Within DFT (r2SCAN), an O atom (bonded to 3 In and 1 Zn; 2.89 Å from the defect) at interstitial H (charge -1; as H on metal; nearest metals In at 1.9 Å, In at 2.1 Å, Zn at 2.7 Å, Zn at 2.9 Å and In at 3.1 Å) in amorphous indium gallium zinc oxide with an atomic ratio of In:Ga:Zn = 5:1:6 (remark: such values missed their lab check; a learned potential made the glass; usually not the lowest form at this charge) is found to have a quadrupole coupling C_Q of ¹⁷O of 2.03 MHz and a field-gradient asymmetry η of 0.22. An O atom (of a hydroxyl; neighbours In at 2.26 Å (which has 6 O), In at 2.30 Å (5 O), In at 2.33 Å (6 O); H at 1.007 Å; 1.01 Å from the defect) at interstitial H (charge +1; as a hydroxyl; nearest metals In at 2.6 Å, In at 2.7 Å, In at 2.8 Å, In at 2.9 Å and In at 3.0 Å) in amorphous In-Zn-O with In:Zn = 5:1 was studied in LAK on r2SCAN geometries (remark: such values missed their lab check; a learned potential made the glass; the sign means little, as η is near 1), where its quadrupole coupling C_Q of ¹⁷O equals -3.12 MHz and its field-gradient asymmetry η equals 0.74. Within LAK on r2SCAN geometries, an O atom (bonded to 1 In and 2 Ga; 3.89 Å from the defect) at an O vacancy holding two H (charge 0; as two H on metals; the missing O was bonded to 4 In; nearest metals In at 2.1 Å, In at 2.2 Å, In at 2.5 Å, In at 2.5 Å and Ga at 3.6 Å) in amorphous indium gallium zinc oxide with an atomic ratio of In:Ga:Zn = 3:1:2 (remark: such values missed their lab check; a learned potential made the glass) is found to have a quadrupole coupling C_Q of ¹⁷O of 4.53 MHz. Within LAK on r2SCAN geometries, an O atom (of a hydroxyl; neighbours Zn at 2.02 Å (which has 4 O), Zn at 2.06 Å (4 O), In at 2.20 Å (5 O); H at 0.990 Å; 0.99 Å from the defect) at interstitial H (charge +1; as a hydroxyl; nearest metals Zn at 2.4 Å, Zn at 2.4 Å, Zn at 2.6 Å, Zn at 2.6 Å and In at 2.6 Å) in amorphous In-Zn-O with In:Zn = 1:3 (remark: such values missed their lab check; a learned potential made the glass) is found to have a quadrupole coupling C_Q of ¹⁷O of -5.19 MHz and a field-gradient asymmetry η of 0.71. Within HSE06 on r2SCAN geometries, an O atom (bonded to 3 Ga; 2.45 Å from the defect) at interstitial H (charge -1; as H on metal; nearest metals Ga at 1.7 Å, In at 1.8 Å, Ga at 2.7 Å, In at 3.1 Å and Ga at 3.3 Å) in amorphous In-Ga-O with In:Ga = 1:1 (remark: such values missed their lab check; a learned potential made the glass; usually not the lowest form at this charge; includes a lasting rearrangement of the glass) is found to have a quadrupole coupling C_Q of ¹⁷O of 5.05 MHz. An O atom (bonded to 2 In and 2 Zn; 2.96 Å from the defect) at an O vacancy holding two H (charge 0; as two H on metals; the missing O was bonded to 4 Zn; nearest metals Zn at 1.7 Å, Zn at 2.0 Å, Zn at 2.1 Å, Zn at 2.6 Å and In at 3.1 Å) in amorphous In-Zn oxide (In:Zn = 1:5) was studied in LAK on r2SCAN geometries (remark: such values missed their lab check; a learned potential made the glass), where its quadrupole coupling C_Q of ¹⁷O equals 2.15 MHz. Within r2SCAN with semicore states, an O atom (bonded to 3 In and 1 Ga at 1.87 to 2.37 Å) in amorphous In-Ga-Zn oxide (In:Ga:Zn = 3:2:1) (defect-free, quenched sample 6) (remark: such values missed their lab check; a learned potential made the glass) is found to have a quadrupole coupling C_Q of ¹⁷O of 3.00 MHz. Within DFT (r2SCAN), an O atom (bonded to 2 In and 1 Zn; 3.24 Å from the defect) at two interstitial H from a split H2 (charge 0; as one H on metal and a hydroxyl; the metals nearest to either H are Zn at 1.8 Å, In at 2.0 Å, Zn at 2.5 Å, In at 2.6 Å and In at 2.6 Å) in amorphous In-Zn-O with In:Zn = 2:1 (remark: such values missed their lab check; a learned potential made the glass) is found to have a quadrupole coupling C_Q of ¹⁷O of 4.79 MHz and a field-gradient asymmetry η of 0.66. An O atom (bonded to 2 In and 1 Ga; 2.24 Å from the defect) at an O vacancy (charge +2; the missing O was bonded to 3 In; nearest metals In at 1.8 Å, In at 2.4 Å, In at 2.5 Å, In at 3.2 Å and In at 3.3 Å) in amorphous In-Ga-Zn oxide (In:Ga:Zn = 10:1:1) was studied in HSE06 on r2SCAN geometries (remark: such values missed their lab check; a learned potential made the glass), where its quadrupole coupling C_Q of ¹⁷O equals 5.83 MHz. An O atom (bonded to 1 In and 3 Zn at 1.98 to 2.08 Å) in amorphous In-Zn-O with In:Zn = 1:2 (defect-free, melt-quenched sample 6) was studied in LAK on r2SCAN geometries (remark: such values missed their lab check; a learned potential made the glass), where its quadrupole coupling C_Q of ¹⁷O equals -3.04 MHz. An O atom (bonded to 2 In and 2 Ga; 3.94 Å from the defect) at an O vacancy with one H 2.1 Å away (charge -1; as H on metal; the missing O was bonded to 2 Ga and 1 Zn; the metals nearest to the vacant site are Ga at 1.4 Å, Ga at 1.4 Å, Zn at 2.1 Å, In at 3.1 Å and Zn at 3.1 Å) in amorphous In-Ga-Zn oxide (In:Ga:Zn = 1:1:2) was studied in HSE06 on r2SCAN geometries (remark: such values missed their lab check; a learned potential made the glass; metals trap two of the electrons, and in HSE06 such forms are almost never as stable as charge +1), where its quadrupole coupling C_Q of ¹⁷O equals 4.21 MHz. Within r2SCAN with semicore states, an O atom (bonded to 3 In and 1 Ga at 1.90 to 2.36 Å) in amorphous In-Ga-O with In:Ga = 2:1 (defect-free, melt-quenched sample 3) (remark: such values missed their lab check; a learned potential made the glass) is found to have a quadrupole coupling C_Q of ¹⁷O of -1.40 MHz. An O atom (bonded to 1 In, 1 Ga and 2 Zn; 3.42 Å from the defect) at interstitial H (charge +1; as a hydroxyl; nearest metals Zn at 2.3 Å, Ga at 2.4 Å, Zn at 2.5 Å, Ga at 2.6 Å and Zn at 3.1 Å) in amorphous In-Ga-Zn oxide (In:Ga:Zn = 1:1:4) was studied in HSE06 on r2SCAN geometries (remark: such values missed their lab check; a learned potential made the glass; includes a lasting rearrangement of the glass), where its quadrupole coupling C_Q of ¹⁷O equals -3.60 MHz. Within DFT (r2SCAN), an O atom (bonded to 2 Ga and 1 Zn; 3.24 Å from the defect) at an O vacancy (charge 0; the missing O was bonded to 2 Ga and 1 Zn; nearest metals Ga at 1.4 Å, Ga at 1.7 Å, Zn at 2.1 Å, Ga at 3.5 Å and Ga at 3.8 Å) in amorphous Ga-Zn-O with Ga:Zn = 2:1 (remark: such values missed their lab check; a learned potential made the glass) is found to have a quadrupole coupling C_Q of ¹⁷O of 3.10 MHz and a field-gradient asymmetry η of 0.81. Within LAK on r2SCAN geometries, an O atom (bonded to 2 Ga and 1 Zn at 1.86 to 2.01 Å) in amorphous Ga-Zn-O with Ga:Zn = 1:2 (defect-free, melt-quenched sample 7) (remark: such values missed their lab check; a learned potential made the glass) is found to have a quadrupole coupling C_Q of ¹⁷O of 5.72 MHz. Within DFT (r2SCAN), an O atom (bonded to 3 In; 3.46 Å from the defect) at an O vacancy holding two H (charge +2; as one H on metal and a hydroxyl; the missing O was bonded to 3 In and 1 Zn; nearest metals Zn at 1.8 Å, In at 2.2 Å, In at 2.3 Å, In at 2.8 Å and In at 3.0 Å) in amorphous In-Zn-O with In:Zn = 1:1 (remark: such values missed their lab check; a learned potential made the glass) is found to have a quadrupole coupling C_Q of ¹⁷O of 5.63 MHz and a field-gradient asymmetry η of 0.48. An O atom (bonded to 1 Ga and 3 Zn at 1.90 to 2.09 Å) in amorphous indium gallium zinc oxide with an atomic ratio of In:Ga:Zn = 1:3:6 (defect-free, melt-quenched sample 5) was studied in LAK on r2SCAN geometries (remark: such values missed their lab check; a learned potential made the glass; the sign means little, as η is near 1), where its quadrupole coupling C_Q of ¹⁷O equals 2.50 MHz. An O atom (bonded to 1 Ga and 2 Zn at 1.81 to 1.99 Å) in amorphous Ga-Zn-O with Ga:Zn = 1:5 (defect-free, melt-quenched sample 6) was studied in r2SCAN with semicore states (remark: such values missed their lab check; a learned potential made the glass), where its quadrupole coupling C_Q of ¹⁷O equals 5.27 MHz. An O atom (bonded to 2 In and 1 Ga at 1.85 to 2.17 Å) in amorphous indium gallium zinc oxide with an atomic ratio of In:Ga:Zn = 4:1:1 (defect-free, melt-quenched sample 7) was studied in LAK on r2SCAN geometries (remark: such values missed their lab check; a learned potential made the glass), where its quadrupole coupling C_Q of ¹⁷O equals 4.79 MHz. An O atom (bonded to 2 Ga and 1 Zn at 1.80 to 1.96 Å) in amorphous Ga-Zn-O with Ga:Zn = 1:1 (defect-free, melt-quenched sample 5) was studied in r2SCAN with semicore states (remark: such values missed their lab check; a learned potential made the glass), where its quadrupole coupling C_Q of ¹⁷O equals 4.94 MHz. Within LAK on r2SCAN geometries, an O atom (bonded to 1 In and 2 Zn; 2.84 Å from the defect) at an O vacancy holding one H (charge +1; as H on metal; the missing O was bonded to 2 In, 1 Ga and 1 Zn; nearest metals In at 2.0 Å, Zn at 2.1 Å, In at 2.4 Å, Ga at 3.0 Å and Ga at 3.3 Å) in amorphous indium gallium zinc oxide with an atomic ratio of In:Ga:Zn = 1:3:2 (remark: such values missed their lab check; a learned potential made the glass) is found to have a quadrupole coupling C_Q of ¹⁷O of 3.29 MHz. An O atom (bonded to 1 In, 1 Ga and 1 Zn; 2.87 Å from the defect) at an O vacancy (charge 0; the missing O was bonded to 2 In, 1 Ga and 1 Zn; nearest metals In at 2.3 Å, In at 2.4 Å, Zn at 2.5 Å, Ga at 3.0 Å and Zn at 3.2 Å) in amorphous In-Ga-Zn oxide (In:Ga:Zn = 2:1:3) was studied in HSE06 on r2SCAN geometries (remark: such values missed their lab check; a learned potential made the glass), where its quadrupole coupling C_Q of ¹⁷O equals 5.41 MHz. An O atom (bonded to 1 In and 2 Ga; 2.97 Å from the defect) at an O vacancy holding one H (charge -1; as H on metal; the missing O was bonded to 3 Ga; nearest metals Ga at 1.4 Å, Ga at 1.9 Å, Ga at 2.0 Å, Ga at 3.2 Å and Ga at 3.5 Å) in amorphous In-Ga oxide (In:Ga = 1:5) was studied in DFT (r2SCAN) (remark: such values missed their lab check; a learned potential made the glass; metals trap two of the electrons, and in HSE06 such forms are almost never as stable as charge +1), where its quadrupole coupling C_Q of ¹⁷O equals 5.16 MHz and its field-gradient asymmetry η equals 0.52. An O atom (bonded to 3 Ga at 1.83 to 1.98 Å) in Ga2O3 in the amorphous phase (defect-free, melt-quenched sample 7) was studied in LAK on r2SCAN geometries (remark: such values missed their lab check; a learned potential made the glass), where its quadrupole coupling C_Q of ¹⁷O equals 4.60 MHz. Within LAK on r2SCAN geometries, an O atom (bonded to 2 Ga and 1 Zn; 3.66 Å from the defect) at interstitial H (charge +1; as a hydroxyl; nearest metals Ga at 2.4 Å, Ga at 2.5 Å, In at 2.6 Å, Ga at 2.7 Å and In at 3.0 Å) in amorphous In-Ga-Zn oxide (In:Ga:Zn = 1:2:1) (remark: such values missed their lab check; a learned potential made the glass) is found to have a quadrupole coupling C_Q of ¹⁷O of 4.83 MHz. An O atom (neighbours Ga at 1.78 Å (which has 4 O), Ga at 1.84 Å (4 O), In at 2.25 Å (6 O); 3.31 Å from the defect) at an O vacancy holding one H (charge -1; as H on metal; the missing O was bonded to 3 Ga; nearest metals Ga at 2.0 Å, Ga at 2.0 Å, Ga at 2.6 Å, In at 3.2 Å and Ga at 3.3 Å) in amorphous In-Ga oxide (In:Ga = 1:2) was studied in HSE06 on r2SCAN geometries (remark: such values missed their lab check; a learned potential made the glass; metals trap two of the electrons, and in HSE06 such forms are almost never as stable as charge +1), where its quadrupole coupling C_Q of ¹⁷O equals -4.22 MHz and its field-gradient asymmetry η equals 0.86. Within LAK on r2SCAN geometries, an O atom (bonded to 1 In and 2 Ga at 1.84 to 2.14 Å) in amorphous In-Ga-Zn oxide (In:Ga:Zn = 2:3:1) (defect-free, quenched sample 8) (remark: such values missed their lab check; a learned potential made the glass) is found to have a quadrupole coupling C_Q of ¹⁷O of 5.04 MHz. Within LAK on r2SCAN geometries, an O atom (bonded to 3 In at 2.07 to 2.22 Å) in In2O3 in the amorphous phase (defect-free, melt-quenched sample 7) (remark: such values missed their lab check; a learned potential made the glass) is found to have a quadrupole coupling C_Q of ¹⁷O of 4.97 MHz. An O atom (bonded to 4 In at 2.12 to 2.25 Å) in amorphous In-Ga-O with In:Ga = 3:1 (defect-free, melt-quenched sample 8) was studied in LAK on r2SCAN geometries (remark: such values missed their lab check; a learned potential made the glass), where its quadrupole coupling C_Q of ¹⁷O equals 2.95 MHz.